Simulation summary

| Crystal | Symmetry | Case | Method | Remark | Result | experiment |
|---|---|---|---|---|---|---|
| rhombohedral BaBrNSr | R3m | - | a calculation of effective masses (r²SCAN on HSE06's structure, without spin-orbit coupling) | or more | hole mass in the heaviest direction 50 mₑ | - |
| triclinic Na4O5W | P-1 | - | r²SCAN+rVV10 | - | volume 12 Å³/atom | - |
| rhombohedral As6Mn2NiO24V3 | R3 | - | r²SCAN+U | - | calculated least direct gap 1.28 eV; calculated band gap with spin-orbit coupling 1.22 eV | - |
| orthorhombic Ca2PrSi4 | Immm | - | DFT (r2SCAN) | 4f moments left out | magnetic moment 0.0 μB/atom | - |
| hexagonal CaZn2 | P6_3/mmc | - | DFT (r2SCAN) | - | formation energy -0.3 eV/atom | CaZn2 (Imma): formation enthalpy -22.5 kcal/mol (298 K) |
| orthorhombic AsInS | Pnma | - | DFT (LDA) | - | scattering efficiency of the strongest Raman line above 50 cm⁻¹ 23752.2 10⁻⁹ per cm and steradian; scattering efficiency of all the Raman lines above 50 cm⁻¹, longitudinal ones aside 92602.5 10⁻⁹ per cm and steradian; share of the strongest Raman line in the spectrum's area 26 %; highest vibration at Γ, without the longitudinal shift 301 cm⁻¹ | - |
| monoclinic CaCrF5 | C2/c | - | r²SCAN+U | - | largest atomic moment 2.37 μB; magnetisation 0.00 T; lead of parallel spins over the best other order -2 meV per magnetic atom | - |
| monoclinic Na2O4SnZn | Pc | - | r²SCAN+rVV10 | - | magnetic moment 0.0 μB/atom | - |
| tetragonal Er2InNi2 | P4/mbm | - | r²SCAN, from the Fermi surface | - | mean plasma frequency 3.93 eV | - |
| rock salt SSc | Fm-3m | - | DFT (r2SCAN) | - | logarithmic mean energy of the phonons that couple in r2SCAN 16.0 meV; London penetration depth without defects in r2SCAN 40 nm; coherence length without defects in r2SCAN 62 nm; spread of the superconducting gap over the Fermi surface in r2SCAN 54 %; product of λ and the phonons' mean square energy in r2SCAN 327 meV² | - |
| monoclinic Cu2SeSnTe3Zn | Cm | - | r²SCAN+rVV10 | - | density 5.99 g/cm³; energy above competing phases 42 meV/atom; cohesive energy 3.24 eV/atom | - |
| tetragonal La2O5Re | I4/m | temperature: 300 | hybrid DFT (HSE06) | - | lattice thermal conductivity in its best direction at 300 K by the Boltzmann equation in HSE06 5.48 W/(m K); mean lattice thermal conductivity with one isotope of each element at 300 K by the Boltzmann equation in HSE06 5.35 W/(m K); share of the heat-carrying phonons' scattering that is by four-phonon collisions at 300 K by the Boltzmann equation in HSE06 4.7 %; free path beyond which half of the heat is carried at 300 K by the Boltzmann equation in HSE06 60.5 nm; lattice thermal conductivity along a at 300 K by the Boltzmann equation in HSE06 5.29 W/(m K); lattice thermal conductivity along b at 300 K by the Boltzmann equation in HSE06 5.29 W/(m K) | - |
| κ-Ga2O3 | Pna2_1 | - | r²SCAN, for one domain at 0 K | - | size of the longitudinal piezoelectric coefficient d along c 4.6 pC/N | - |
| orthorhombic CaLiSb | Pnma | - | r²SCANh | - | calculated least direct gap 1.41 eV; calculated band gap with spin-orbit coupling 1.26 eV; density 3.80 g/cm³; energy above competing phases -86 meV/atom | - |
| Y4IrTe | Pnma | - | DFT (r2SCAN) | the magnetic order is undecided | largest atomic moment 0.05 μB; magnetisation 0.03 T; size of the spin polarisation at Fermi level 0.00 % | - |
| As2Se3 | R-3m | - | r²SCAN+rVV10, harmonic | - | lowest optical phonon at Γ (negative if imaginary) by r2SCAN 23 cm⁻¹; highest phonon at Γ without the LO shift by r2SCAN 256 cm⁻¹; lowest phonon among the waves that double the cell (negative if imaginary) by r2SCAN -56 cm⁻¹; most imaginary phonon (negative, or 0 if there is none) by r2SCAN -56 cm⁻¹; top of the phonon spectrum by r2SCAN 256 cm⁻¹ | - |